DFT results

formula; space group; functional; result
CdNi4Tb; F-43m; DFT (r2SCAN); "Ni–Ni nearest-neighbor distance 2.44 Å; first-neighbor distance r(Ni–Cd) 2.89 Å; first-neighbor distance r(Tb–Ni) 2.89 Å"
Cu2Ca5; C2/c; DFT (r2SCAN); first-neighbor distance r(Ca–Cu) 2.94 Å
ordered Ba0.6Ca0.4; R3c; DFT (r2SCAN); "Ca–Ca nearest-neighbor distance 3.55 Å; first-neighbor distance r(Ba–Ca) 4.02 Å"
PrRbHP3O10; P-1; DFT (r2SCAN); "first-neighbor distance r(H–O) 1.02 Å; first-neighbor distance r(P–O) 1.49 Å; first-neighbor distance r(Pr–O) 2.42 Å; first-neighbor distance r(Rb–O) 2.85 Å"
Rh6Fe3Cr; P2_1/m; DFT (r2SCAN); "first-neighbor distance r(Cr–Rh) 2.57 Å; first-neighbor distance r(Fe–Rh) 2.57 Å; Rh–Rh nearest-neighbor distance 2.64 Å"
In3Pd2Ti2Sc; Amm2; DFT (r2SCAN); "first-neighbor distance r(Sc–Pd) 2.74 Å; first-neighbor distance r(Ti–Pd) 2.74 Å; first-neighbor distance r(Pd–In) 2.83 Å"
PuRb3Br6; P2_1/c; r²SCAN+rVV10; "first-neighbor distance r(Pu–Br) 2.86 Å; first-neighbor distance r(Rb–Br) 3.31 Å"
Hg4SrF10; I4/m; DFT (r2SCAN); "first-neighbor distance r(Hg–F) 2.40 Å; first-neighbor distance r(Sr–F) 2.47 Å"